DFT results

Formula, Symmetry, System, Theory, Remark, Result
trigonal yttrium nickel oxide (YNi2O6), P-31m, -, PET-OMat-S (machine-learned potential), without LO-TO splitting, ω_max(Γ) 665 cm^-1
V2MoTe6, C2/m, -, r2SCAN+rVV10, -, lattice constant a 17.27 Å; b-axis lattice constant 3.558 Å; c 8.025 Å; D_calc 7.022 g cm⁻³; mean nearest-neighbour (NN) spacing 2.626 Å; β angle of the conventional unit cell 112.5 °
monoclinic strontium platinum phosphide (SrPtP6), C2/m, -, sX-LDA, -, computed smallest direct gap 0.956 eV
hexagonal vanadium copper oxide (VCuO2), P6_3/mmc, -, r2SCAN+SOC, -, magnetic moment per atom 0.5 Bohr magnetons per atom
cubic BaSrScTiO6, F-43m, -, TASK, -, DOS within ~0.2 eV of EF 0.618 states/eV per atom
rhombohedral manganese indium tin oxide (MnIn2SnO6), R3, +1.5% biaxial strain in the (10-10) plane, DFT-PBEsol, -, mean atomic volume 13 Å³ per atom
tetragonal zinc tungsten nitride (Zn3WN4), I-42m, -, MACE-MPA-0 (machine-learned potential), -, single-crystal elastic constant C44 81.32 GPa; νH 0.310; aggregate compressional wave velocity VP 5.444 km/s; polycrystalline shear wave velocity 2.854 km/s; Debye characteristic temperature from elastic data 409.6 K
rhombohedral aluminum zirconium carbide (Al4Zr2C5), R-3m, -0.75% biaxial strain in the (10-10) plane, DFT-r2SCAN, -, DOS within ~0.4 eV of EF 0.153 states/eV per atom; strain-induced change in total energy 1.822 meV per atom; mean in-plane stress (negative in compression) -3.269 GPa
rhombohedral CdZn4S2Se3, R3m, +2.4% biaxial strain in the (0001) plane, mBJ, -, computed E_gap 2.6 eV
C16H28CuN2O2, C2/c, -1.5% biaxial strain in the (100) plane, HSE06+D3, -, lattice constant a 11.08 Å; b-axis lattice constant 9.611 Å; c 15.79 Å; D_calc 1.365 g cm⁻³; mean nearest-neighbour (NN) spacing 1.140 Å; shortest C–neighbor distance in the first coordination shell 1.079 Å
tetragonal cadmium arsenide (CdAs2), I4_122, +0.8% biaxial strain in the (100) plane, DFT-PBEsol, -, strain-induced change in total energy 0.490 meV per atom; mean in-plane stress (negative in compression) 0.425 GPa
hexagonal intermetallic Sc6FeAl2, P-62m, -, DFT-PBEsol, -, ΔEf -0.2 eV/atom